1. tetragonal Co2ZnSn [No. 123], spin polarization neglected: LDA (remark: doubtful: it includes the strain energy of another functional's geometry) energy relative to the ferromagnetically initialized state -0.45 meV per Co atom
2. tetragonal Co3Ag [No. 139], spin polarization neglected: LAK (remark: doubtful: it includes the strain energy of another functional's geometry) energy relative to the ferromagnetically initialized state 1003 meV per Co atom
3. orthorhombic zirconium cobalt hydride [No. 63], spin polarization neglected: PBE (remark: doubtful: it includes the strain energy of another functional's geometry) energy relative to the ferromagnetically initialized state 8.25 meV per Co atom
4. monoclinic LiCoF4 [No. 14], magnetic moments reversed on every other (001) plane: PBE+U (remark: doubtful: it includes the strain energy of another functional's geometry) energy relative to the ferromagnetically initialized state -56.71 meV per Co atom
5. Co3PdB2 [Fmm2], spins alternating (100) planes: RPBE (remark: doubtful: it includes the strain energy of another functional's geometry) energy relative to the ferromagnetically initialized state 58.90 meV per Co atom
6. trigonal LiCdCoF6 [No. 163], spin polarization neglected: HSE03 (remark: doubtful: it includes the strain energy of another functional's geometry) energy relative to the ferromagnetically initialized state 123.1 meV per Co atom
7. monoclinic cobalt metagermanate [No. 15], spin polarization neglected: PBEsol (remark: doubtful: two programs disagree under PBEsol) energy relative to the ferromagnetically initialized state 324.3 meV per Co atom
8. Co2OS [R-3m], no spin: r2SCAN (remark: doubtful: it includes the strain energy of another functional's geometry) energy relative to the ferromagnetically initialized state 216.4 meV per Co atom
9. alpha-cobalt sulfate, spin polarization neglected: PBE energy relative to the ferromagnetically initialized state 973.3 meV per Co atom
10. beta-cobalt, spin polarization neglected: LDA (remark: doubtful: it includes the strain energy of another functional's geometry) energy relative to the ferromagnetically initialized state 38.90 meV per Co atom
11. cubic WCo2Al [No. 225], magnetic moments reversed on every other (110) plane: LDA (remark: doubtful: it includes the strain energy of another functional's geometry) energy relative to the ferromagnetically initialized state 4.14 meV per Co atom
12. orthorhombic Co2Pd [No. 63], spin polarization neglected: LDA (remark: doubtful: it includes the strain energy of another functional's geometry) energy relative to the ferromagnetically initialized state 221.4 meV per Co atom
13. orthorhombic K2CoSe2 [No. 72], magnetic moments reversed on every other (001) plane: RPBE (remark: doubtful: it includes the strain energy of another functional's geometry) energy relative to the ferromagnetically initialized state -73.16 meV per Co atom
14. cubic ordered Ta0.5Nb0.5Co2 [No. 216], magnetic moments reversed on every other (001) plane: LDA (remark: doubtful: it includes the strain energy of another functional's geometry) energy relative to the ferromagnetically initialized state 0.57 meV per Co atom
15. CoPd [P4/mmm], spins alternating (110) planes: PBEsol (remark: doubtful: it includes the strain energy of another functional's geometry) energy relative to the ferromagnetically initialized state 297.2 meV per Co atom
16. hexagonal Pd3Co3GeSi2 [No. 174], magnetic moments reversed on every other (0001) plane: PBEsol (remark: doubtful: it includes the strain energy of another functional's geometry) energy relative to the ferromagnetically initialized state 15.47 meV per Co atom
17. CoCO3 [R-3c], spins alternating (0001) planes: WC (remark: doubtful: it includes the strain energy of another functional's geometry) energy relative to the ferromagnetically initialized state -14.80 meV per Co atom
18. hexagonal Hf2Co12P7 [No. 174], spin polarization neglected: PBEsol energy relative to the ferromagnetically initialized state 10.90 meV per Co atom
19. Ba3SrCo4O12 [Pm], spins alternating (001) planes: r2SCAN (remark: doubtful: it includes the strain energy of another functional's geometry) energy relative to the ferromagnetically initialized state 5.99 meV per Co atom
20. CoZn2O3 [Cmc21], no spin: PBEsol (remark: doubtful: it includes the strain energy of another functional's geometry) energy relative to the ferromagnetically initialized state 460.0 meV per Co atom
21. cubic Co3TlN [No. 221], spin polarization neglected: PBE energy relative to the ferromagnetically initialized state 68.69 meV per Co atom
22. hexagonal cobalt aluminide [No. 194], spin polarization neglected: PBE (remark: doubtful: it includes the strain energy of another functional's geometry) energy relative to the ferromagnetically initialized state 17.36 meV per Co atom
23. trigonal ordered Ta0.25Nb0.75Co2 [No. 156], spin polarization neglected: vdW-DF (remark: doubtful: it includes the strain energy of another functional's geometry) energy relative to the ferromagnetically initialized state 2.98 meV per Co atom
24. Co3Sn2S2 [R-3m], no spin: PBE energy relative to the ferromagnetically initialized state 17.75 meV per Co atom
25. gamma′-tetracobalt nitride, spin polarization neglected: LDA (remark: doubtful: it includes the strain energy of another functional's geometry) energy relative to the ferromagnetically initialized state 143.0 meV per Co atom
26. rhombohedral Ag3Co3Sn2 [No. 160], spin polarization neglected: PBEsol (remark: doubtful: it includes the strain energy of another functional's geometry) energy relative to the ferromagnetically initialized state 29.72 meV per Co atom
27. monoclinic Co5Pd [No. 8], spin polarization neglected: r2SCAN (remark: doubtful: it includes the strain energy of another functional's geometry) energy relative to the ferromagnetically initialized state 618.3 meV per Co atom
28. Ta3NbCo8 [R3m], no spin: r2SCAN (remark: doubtful: it includes the strain energy of another functional's geometry) energy relative to the ferromagnetically initialized state 101.9 meV per Co atom
29. orthorhombic Co2ZrSnH6 [No. 38], spin polarization neglected: LDA (remark: doubtful: it includes the strain energy of another functional's geometry) energy relative to the ferromagnetically initialized state -2.27 meV per Co atom
30. monoclinic ordered Co2Si0.75Ge0.25 [No. 6], spin polarization neglected: PBE (remark: doubtful: it includes the strain energy of another functional's geometry) energy relative to the ferromagnetically initialized state 4.19 meV per Co atom
31. H4CoO2BrCl [Cm], no spin: TPSS energy relative to the ferromagnetically initialized state 1003 meV per Co atom
32. WCo3 [Pmmm], no spin: r2SCAN (remark: doubtful: it includes the strain energy of another functional's geometry) energy relative to the ferromagnetically initialized state 163.0 meV per Co atom